First-principles data

Al1 Co8 [I4/mmm, no. 139], (110) surface, slab thickness = 10.5 Å
functional: r2SCAN
surface energy: 2.54 J/m²

Mo2 V1 [Cmcm, no. 63], (001) surface, slab thickness = 13.0 Å
functional: GAM
remark: doubtful: it includes the strain energy of another functional's geometry
surface energy: 3.30 J/m²

Co5 Ga6 Mn1 [Immm, no. 71], (001) surface, slab thickness = 12.0 Å
functional: PBEsol
surface energy: 1.64 J/m²

As2 Bi2 Hf3 Zr1 [P3m1, no. 156], (11$\bar{2}$0) surface, slab thickness = 7.8 Å
functional: PET-OMat-S (machine-learned potential)
surface energy: 1.16 J/m²

Ba1 K1 Sb1 [P6$_3$/mmc, no. 194], (10$\bar{1}$0) surface, slab thickness = 10.3 Å
functional: PET-OMAD-S (machine-learned potential)
surface energy: 0.68 J/m²

Au1 In1 La1 Zn2 [I$\bar{4}$m2, no. 119], (100) surface, slab thickness = 8.7 Å
functional: r2SCAN
surface energy: 0.95 J/m²

Al1 Cr2 Fe1 [F$\bar{4}$3m, no. 216], (110) surface, slab thickness = 6.0 Å
functional: SevenNet-0 (machine-learned potential)
surface energy: 2.28 J/m²

Ba1 Bi1 O6 Rh1 [P312, no. 149], (11$\bar{2}$0) surface, slab thickness = 8.1 Å
functional: r2SCAN
remark: doubtful: it includes the strain energy of another functional's geometry
surface energy: 0.73 J/m²

K2 O4 Os1 Rb1 [I$\bar{4}$m2, no. 119], (100) surface, slab thickness = 12.7 Å
functional: r2SCAN+rVV10
remark: doubtful: the reference from which the result counts may be unsound
surface energy: 0.60 J/m²

As1 Ca1 F1 Ru1 [P4/nmm, no. 129], (101) surface, slab thickness = 10.8 Å
functional: PET-MAD-S 1.6 (machine-learned potential)
surface energy: 1.21 J/m²

Ge3 Se1 Te2 [P3m1, no. 156], (11$\bar{2}$0) surface, slab thickness = 4.1 Å
functional: LDA
remark: doubtful: it includes the strain energy of another functional's geometry
surface energy: 0.37 J/m²

O2 V1 [I4/m, no. 87], (110) surface, slab thickness = 14.1 Å
functional: LDA
remark: doubtful: it includes the strain energy of another functional's geometry
surface energy: 0.56 J/m²